ThRhSi3 [I4mm], (100) surface, 6.4 Å film by GGA-PBEsol -> E_vac − EF 4.0 eV
D019 Ti3In [P63/mmc], (0001) surface, 4.7 Å film by GGA-PBEsol -> E_vac − EF 4.3 eV
Ti2CN(11-20) slab [R-3m, #166], t_film = 9.0 Å by GGA-PBE -> E_vac − EF 3.6 eV
4H-metallic silver(0001) slab [P63/mmc, #194], t_film = 16.9 Å by GGA-PBE -> E_vac − EF 4.4 eV; vs measured: Ag (Fm-3m): work function = 4.3 eV (approximate)
α-ZrSi [Pnma], (010) surface, 5.7 Å film by GGA-PBE -> E_vac − EF 3.9 eV
cerium trialuminide, thin (111)-oriented layer, t ≈ 10 Å, outermost Ce atoms replaced with Mg by GGA-PBEsol -> E_vac − EF 4.1 eV
ReRh, thin (110)-oriented layer, ~10 Å slab cut parallel to the {100} planes of the cubic parent structure by PW91 -> E_vac − EF 4.9 eV
AgCu(001) slab [C2/m, #12], t_film = 12.9 Å by GGA-PBEsol -> E_vac − EF 4.5 eV
TiMoN(100) slab [I-4m2, #119], t_film = 4.2 Å by DFT-LDA -> E_vac − EF 4.1 eV
NbSn2 [Fddd], (010) surface, 9.9 Å film by r²SCAN+rVV10 -> E_vac − EF 4.0 eV
TiW2(11-20) slab [P-3m1, #164], t_film = 11.1 Å by GGA-PBEsol -> E_vac − EF 4.7 eV
Pt2GeSi(110) slab [Pmc21, #26], t_film = 9.3 Å by r²SCAN -> E_vac − EF 4.9 eV
palladium ditelluride, thin (10-10)-oriented layer, film thickness ~10 Å by DFT-LDA -> E_vac − EF 5.0 eV
TiFeB2(100) slab [Pmn21, #31], t_film = 7.5 Å by GGA-PBE (remark: not the ground state) -> E_vac − EF 4.2 eV
Mn2SiGe(100) slab [P21, #4], t_film = 9.2 Å by r²SCAN (remark: doubtful) -> E_vac − EF 4.4 eV
Li3Mg2, (110) film, about 9 Å thick, with Sc for the outermost Li by GGA-PBE -> E_vac − EF 3.3 eV